Task: estimate the G0W0@ωB97X-D3(BJ)//ωB97X-D3(BJ) result for gaseous Se(OH)(OtBu) (name: (tert-butoxo)(hydroxo)selenium) (remark: not checked against measurements).
Answer: E_B of occupied level 15 (numbered from the HOMO, degenerate levels grouped) 21.8 eV, E_B of occupied level 16 (numbered from the HOMO, degenerate levels grouped) 22.6 eV, E_B of occupied level 17 (numbered from the HOMO, degenerate levels grouped) 25.3 eV, E_B of occupied level 18 (numbered from the HOMO, degenerate levels grouped) 30.9 eV and E_B of occupied level 19 (numbered from the HOMO, degenerate levels grouped) 31.7 eV